Simulation summary

O vacancy near the monoclinic-ZrO2(001)/amorphous-SiO2 interface, d = 4.9 Å from interface 1 into a-SiO2, local coordination 2 × Si
functional: HISS
remark: one site in one model; the same calculation in HSE06 missed its lab check
Fermi level above the monoclinic ZrO2 VBM at which charge states +2 and 0 have equal formation energy: 2.24 eV

non-crystalline SiO2 with 4.1 surface OH groups per square nanometer, reaction O-H* + HfCp(NMe2)3 → O-Hf(C5H5)(NMe2)2* + HNMe2 (HfCp(NMe2)3 = (cyclopentadienyl)tris(dimethylamido)hafnium) at a full inhibitor layer of 1,3-dimethylimidazol-2-ylidene (bound by IMe + H* → C5H9N2*; 0.7 per nm²), A = 1.45 nm² per cell
functional: ωB97M-V//r2SCAN+rVV10
remark: not checked against measurements; an unconfirmed saddle; one patch of a glass that a learned potential made; the slab has a lower form
transition-state energy relative to the separated reactants: -1.05 eV
TS energy on the inhibited surface relative to that on the uninhibited surface, each at its best site: 0.66 eV

a-In-Ga-O (cation ratio In:Ga = 1:1), O atom (bonded to 2 In and 2 Ga; 3.62 Å from the defect) at interstitial H (charge -1; as a hydroxyl; nearest metals Ga at 2.4 Å, Ga at 2.4 Å, Ga at 2.6 Å, In at 2.9 Å and In at 3.1 Å)
functional: r²SCAN
remark: such values missed their lab check; a learned potential made the glass; it may ionize in a larger cell; metals trap two of the electrons, and in HSE06 such forms are almost never as stable as charge +1; includes a lasting rearrangement of the glass
¹⁷O quadrupole coupling constant (C_Q): 0.73 MHz
quadrupolar asymmetry parameter ηQ: 0.79

α-AlF3 in R-3c, Sn_Al defect
functional: DD-RSH-CAM
remark: a charge may not be stable; this method missed its lab check on levels
no-phonon line energy for hole trapping by the defect in charge state 0: 10.36 eV
Franck–Condon shift for hole capture at charge 0: 2.53 eV
avg. phonon energy (h⁺ capture at q = 0): 77 meV
lower bound to the Huang-Rhys S factor for hole capture at a centre in charge state 0: 32.7
classical activation energy for non-radiative capture of a hole by the defect with charge 0: 6.05 eV
free-to-bound emission peak (radiative hole capture, initial q = 0): 7.83 eV

a-Ga-Zn-O (cation ratio Ga:Zn = 1:1), O atom (bonded to 2 Ga and 1 Zn; 2.94 Å from the defect) at an O vacancy holding one H (charge +1; as H on metal; the missing O was bonded to 3 Ga; nearest metals Ga at 1.7 Å, Ga at 2.0 Å, Ga at 2.7 Å, Zn at 3.2 Å and Zn at 3.2 Å)
functional: r²SCAN
remark: not checked against measurements; a learned potential made the glass; without the cell's charged background, about 0.2 eV higher per unit of positive charge; with the core hole its sign may differ
O 1s binding energy shift without final-state effects, relative to the O average in the defect-free film: 0.34 eV
initial-state contribution to the O 1s binding energy shift, referenced to the same atom with no defect present: 0.03 eV

anatase TiO2, (001) film at 0% biaxial strain, space group I41/amd
functional: HSE06 on r2SCAN+rVV10 geometries
remark: not checked against measurements
computed energy gap: 3.69 eV

wurtzite AlN, Mn_Al defect, orientation-averaged, defect charge +2, spin moment 2 μB, concentration 1·10²⁰ cm⁻³, neglecting scattering by free electrons and holes
functional: r2SCAN + T-matrix and Boltzmann transport
remark: this method missed its lab check on dopants that give free carriers; the defect's scattering is probably a little low; leaves out scattering by the defect's spin or reorientation
drop in κ_lat at room temperature: 44 %
extra thermal resistivity at room temperature: 2.3 m K/kW

graphite(0001), one impact of a neutral 30 eV Ar atom, incident along the normal, on a line that passes 0.08 Å from C at the top and 1.36 Å from C at the top, slab at 0 K, depths below the host's highest atom, negative above it
functional: r2SCAN molecular dynamics
remark: one trajectory, not a mean
distance from the projectile to the nearest atom at 69 fs: 2.01 Å
distance from the projectile to the nearest atom at 82.2 fs: 2.53 Å
distance from the projectile to the nearest atom at 93.3 fs: 3.40 Å

amorphous indium gallium zinc oxide with an atomic ratio of In:Ga:Zn = 3:1:1, Ga atom (with a share of the trapped electrons; neighbours O at 1.87, 1.94 and 2.11 Å; nearest metal Zn at 2.33 Å; 1.09 Å from the defect) at an O vacancy holding one H (charge -1; as H on metal; the missing O was bonded to 2 In and 1 Zn; nearest metals Ga at 1.1 Å, Zn at 1.8 Å, Zn at 2.0 Å, In at 3.3 Å and Zn at 3.4 Å)
functional: HSE06 on r2SCAN geometries
remark: such values missed their lab check; a learned potential made the glass; it may ionize in a larger cell; metals trap two of the electrons, and in HSE06 such forms are almost never as stable as charge +1; the sign means little, as η is near 1
⁷¹Ga C_Q: 36.6 MHz
quadrupolar asymmetry parameter ηQ: 0.97

LiF surface with (100) orientation, reaction Li* + F* + HNMe2(g) → Li vacancy + Li(NMe2)(g) + HF(g) at a top Li atom (originally bonded to 5 F), surface area of 1.18 nm² per cell
functional: r2SCAN+rVV10
remark: this method missed its lab check on which materials etch
overall ΔE per removed atom: 5.89 eV

InGaZnO4 (amorphous, low density, 5.24 g/cm³), In atom (bonded to 5 O; to 6 O without the defect; 3.66 Å from the defect) at interstitial H (charge -1; as a hydroxyl; nearest metals Zn at 2.5 Å, In at 2.5 Å, In at 2.6 Å, Zn at 2.6 Å and In at 3.6 Å)
functional: LAK on r2SCAN geometries
remark: such values missed their lab check, which had only other elements; a learned potential made the glass; metals trap two of the electrons, and in HSE06 such forms are almost never as stable as charge +1; includes a lasting rearrangement of the glass
QCC C_Q for In-115: 213 MHz

clean (100) surface of copper, reaction SiMe3(NMe2) → C5H14NSi* + H* (by C-H scission; SiMe3(NMe2) = (dimethylamino)trimethylsilane), 1.01 nm² surface unit cell, gas-phase pressure of 10 Pa
functional: transition-state theory on r2SCAN+rVV10
remark: this method missed its lab check on sticking probabilities; assumes that the H is carried off
common logarithm of the net per-site reaction rate in s⁻¹ at 150 °C, competition from other reactions ignored: -1.1
common logarithm of the net per-site reaction rate in s⁻¹ at 250 °C, competition from other reactions ignored: -1.2
common logarithm of the net per-site reaction rate in s⁻¹ at 350 °C, competition from other reactions ignored: -1.2
common logarithm of the net per-site reaction rate in s⁻¹ at 450 °C, competition from other reactions ignored: -1.2

m-HfO2, Mo_i defect, charge -3, spin 1/2, about C1 symmetry, nucleus: O with 4 Hf at 2.17 to 2.28 Å and 1 Mo at 2.23 Å, 2.23 Å from the atom with the most spin
functional: HSE06
remark: this charge is never the stable one
oxygen-17 hyperfine interaction tensor eigenvalue closest to zero: -39.5 MHz
intermediate-magnitude principal value of the ¹⁷O hyperfine tensor: -40.3 MHz
principal component of A(¹⁷O) with the largest absolute value: -49.9 MHz
core contribution to the ¹⁷O Fermi contact term: 1.88 MHz

amorphous indium gallium zinc oxide with an atomic ratio of In:Ga:Zn = 4:2:3, O atom (bonded to 2 In and 2 Zn; 3.59 Å from the defect) at an O vacancy holding one H (charge -1; as H on metal; the missing O was bonded to 2 In and 2 Ga; nearest metals In at 1.5 Å, Zn at 1.7 Å, In at 2.3 Å, Ga at 2.8 Å and Ga at 3.7 Å)
functional: r²SCAN
remark: not checked against measurements; a learned potential made the glass; metals trap two of the electrons, and in HSE06 such forms are almost never as stable as charge +1; without the cell's charged background, about 0.2 eV higher per unit of positive charge; with the core hole its sign may differ
O 1s binding energy shift without final-state effects, relative to the O average in the defect-free film: -0.04 eV
initial-state contribution to the O 1s binding energy shift, referenced to the same atom with no defect present: -0.09 eV

4H-SiC, Os_Si defect, at the k site of Si, total magnetic moment 2 μ_B for q = +2 and 1 μ_B for q = +1
functional: HISS
remark: such values missed their lab check
free-to-bound emission linewidth at 0 K (electron capture in charge state +2): 0.37 eV

gaseous WHF3
functional: PBE0-D3(BJ)
μ: 0.77 D
HOMO energy, E_HOMO: -6.55 eV
computed H-L gap: 4.62 eV
vibrational zero-point energy: 30.7 kJ/mol
S°_298: 339 J/(mol K)
harmonic frequency of the mode with the highest IR intensity: 690 cm^-1

gas-phase dissociative attachment of an electron to [TaF5]2 (ionic fragment: TaF5⁻, neutral fragment: TaF5)
functional: ωB97M-V//ωB97X-D3(BJ)
remark: not checked against measurements
thermodynamic energy threshold E_thr at 0 K: 0.01 eV

CoSi(100) (Co/Si termination) with a cyclopentadienyl adlayer, in-plane cell area 1.17 nm²
functional: rev-vdW-DF2
work function for an areal density of 0.9 adsorbates per nm²: 4.48 eV
average Bader charge per adsorbate at a coverage of 0.9 nm⁻²: -0.57 e
work function for an areal density of 1.7 adsorbates per nm²: 4.34 eV
average Bader charge per adsorbate at a coverage of 1.7 nm⁻²: -0.61 e
work function for an areal density of 2.6 adsorbates per nm²: 4.24 eV
average Bader charge per adsorbate at a coverage of 2.6 nm⁻²: -0.66 e

amorphous indium gallium zinc oxide with an atomic ratio of In:Ga:Zn = 1:3:2, Ga atom (bonded to 4 O; 3.27 Å from the defect) at an O vacancy (charge +2; the missing O was bonded to 1 In, 1 Ga and 2 Zn; nearest metals In at 2.4 Å, Zn at 2.5 Å, Zn at 2.8 Å, Ga at 3.0 Å and Ga at 3.3 Å)
functional: r²SCAN
remark: such values missed their lab check; a learned potential made the glass
⁷¹Ga C_Q: 13.8 MHz
quadrupolar asymmetry parameter ηQ: 0.70

amorphous Al2O3 bearing 7.2 fluorine atoms per square nanometer, Si atom (bonded to H and 3 N) of intact adsorbed SiH(NMe2)3, coverage = 0.90/nm2
functional: PBEsol ΔSCF on r2SCAN+rVV10 geometries
remark: not checked against measurements; one small patch, and a learned potential made the glass; the surface is metastable, as it has a lower form
core-level Si 2p3/2 binding-energy shift (relative to Si bonded to H and 3 N in gaseous SiH(NMe2)3): 1.45 eV

otherwise passivated Si(001)-(2×1):Cl surface, reaction PCl3(g) → PCl2* + Cl* (dissociative adsorption) at the two atoms of one dimer (bare Si and bare Si), in-plane supercell area of 2.36 nm²
functional: r2SCAN+rVV10
zero-point vibrational energy (ZPVE) correction to the barrier from the adsorbed state: -0.04 eV
ΔZPE‡ relative to the separated reactants: 0.01 eV
ZPE contribution to the adsorption energy of the intact reactant: 0.05 eV
zero-point correction to the reaction energy (from the separated reactants to the product): 0.05 eV

3C-GaP, Zn_i defect, q = +2, no scattering by free electrons or holes
functional: r2SCAN + T-matrix and Boltzmann transport
remark: this method missed its lab check on dopants that give free carriers; the defect's scattering is probably a little low
n_defect for a 10% reduction in κL at room temperature: 2.3e+18 per cm³
n_defect for a 50% reduction in κL at room temperature: 4.1e+19 per cm³

In/F co-substituted rutile TiO2 (1 Ti-site In and 1 O-site F per 8 f.u.), clamped single-domain crystal at 0 K, lowest-energy atomic arrangement found, optimized at zero stress, space group Cm, referred to ideal rutile axes a ≤ b
functional: PBEsol
remark: the same calculation in r2SCAN+rVV10 missed its lab check; a very soft mode makes the permittivity uncertain along one axis; the cell is polar, so this may be a frozen ferroelectric's response; undoped rutile TiO2 comes out much too soft
isotropic average of the static dielectric tensor: 219
static κ along the a axis: 292
b-axis static k value: 292
εc(0): 71.6

*CH3CH + *O → *CH3C + *OH on Ru(10-15)
functional: optB88-vdW//rev-vdW-DF2
remark: the same calculation in rev-vdW-DF2 missed its lab check
activation energy relative to the separately adsorbed reactants: 1.53 eV

aqueous conversion of [Mg(C2H4NO2)(H2O)4]⁺ (octahedral, singlet, ligand bound by 1 amine N and 1 carboxyl O) to [Mg(C2H4NO2)(H2O)5]⁺ (octahedral, singlet, ligand bound by 1 carboxyl O), balanced by liquid water; ligand, in any protonation state: glycinate
functional: ωB97M-V/SMD//B3LYP-D4 with no outer waters
remark: not checked against measurements
standard Gibbs free energy change at 25 °C: 20.8 kJ/mol

amorphous indium gallium zinc oxide with an atomic ratio of In:Ga:Zn = 2:1:1, Ga atom (bonded to 6 O; to 5 O without the defect; 2.83 Å from the defect) at interstitial H (charge +1; as a hydroxyl; nearest metals In at 2.6 Å, In at 2.8 Å, Ga at 2.8 Å, In at 2.9 Å and Ga at 3.1 Å)
functional: LAK on r2SCAN geometries
remark: such values missed their lab check; a learned potential made the glass; the sign means little, as η is near 1
⁷¹Ga C_Q: 4.0 MHz

Hf0.5Zr0.5O2 + 6.25 at.% Y (cation basis), orthorhombic Pbca, antipolar, with 1.56% of O sites empty to balance the dopant charge, in-plane lattice fixed to the polar phase's (001) plane at 0% biaxial strain, most stable orientation of this phase, one Hf15Zr15Y2O63 special quasirandom structure
functional: HSE06 on r2SCAN+rVV10 geometries
remark: not checked against measurements
computed energy gap (counting any defect levels): 5.02 eV

HF-induced splitting of Si(GeH3)2(OH)-GeH3 (SiGe model cluster) at its Si–Ge bond under aqueous conditions, plus 3 explicit H2O, etchant conc. 1 M, proceeding associatively
functional: PBE0-D3(BJ)/SMD//B3LYP-D4
remark: this method missed its lab check; ωB97M-V's barriers for Ge and SiGe are far above those from measured etch rates
Gibbs free energy barrier at 25 °C (largest rise from the reactants or any preceding minimum): 78.3 kJ/mol
log10 of the per-bond transition state theory rate in s⁻¹ at 25 °C in 1 M etchant: -0.9

o-Hf0.5Zr0.5O2(100) on a-SiO2, O atom (bonded to 2 Si at 1.60 to 1.61 Å with an angle of 131°; 4.4 Å from the defect's centre; 2.0 Å into the amorphous SiO2 from the interface) at an O vacancy (charge +2; 0.7 Å into the amorphous SiO2 from the interface) in a stack
functional: r2SCAN ΔSCF on HSE06 geometries
remark: atoms' shifts narrowly missed their lab check; one small model of the interface; the alloy is an ordered stand-in; atoms move off their sites; includes this model's interface dipole; not converged with the cell's size
core-level O 1s binding-energy shift (relative to the mean line inside the orthorhombic Hf0.5Zr0.5O2 without the defect): 1.62 eV

amorphous indium gallium zinc oxide with an atomic ratio of In:Ga:Zn = 1:1:4, O atom (bonded to 4 Zn; 3.14 Å from the defect) at an O vacancy holding one H (charge -1; as H on metal; the missing O was bonded to 4 Zn; nearest metals Zn at 1.5 Å, Zn at 1.7 Å, In at 2.1 Å, Zn at 2.7 Å and Zn at 3.3 Å)
functional: r²SCAN
remark: not checked against measurements; a learned potential made the glass; it may ionize in a larger cell; metals trap two of the electrons, and in HSE06 such forms are almost never as stable as charge +1; without the cell's charged background, about 0.2 eV higher per unit of positive charge; with the core hole its sign may differ
O 1s binding energy shift without final-state effects, relative to the O average in the defect-free film: 0.09 eV
initial-state contribution to the O 1s binding energy shift, referenced to the same atom with no defect present: -0.01 eV

gas-phase dissociation VO(OMe)3 → VO(OMe)2 + OCH3
functional: B2GP-PLYP-D3(BJ)//ωB97X-D3(BJ)
remark: not checked against measurements
bond dissociation energy (BDE) at 0 K: 4.09 eV

silicon nitride wet-etch step in which aqueous H3O⁺ breaks the Si-N bond of the model cluster Si(OH)3-NHSiH3 by acid hydrolysis, plus 3 explicit H2O, etchant conc. 1 M, proceeding associatively
functional: ωB97M-V/SMD//B3LYP-D4
remark: this method missed its lab check
Gibbs free energy of the reactant complex relative to the separated reactants at 25 °C: 26.3 kJ/mol
G_rel of the 1st TS (forming Si–O bond, 25 °C, zero at separated reactants): 36.0 kJ/mol
Gibbs free energy of the first intermediate (adduct) relative to the separated reactants at 25 °C: 21.7 kJ/mol
ΔG of the second intermediate vs. separated reactants (adduct, 25 °C): 37.2 kJ/mol
Gibbs energy ΔG of the Si–N bond-breaking transition state TS3 at 25 °C referenced to infinitely separated reactants: 42.5 kJ/mol
Gibbs free energy change from the separated reactants to the product complex at 25 °C: -28.2 kJ/mol